Calculated properties

| formula | space group | system | method | density of states within about 0.4 eV of the Fermi level [states/eV per atom] |
|---|---|---|---|---|
| Sn₃Cu₃Pd₄Ni₂ | P3m1, #156 | 6 GPa | r2SCAN | 0.437 |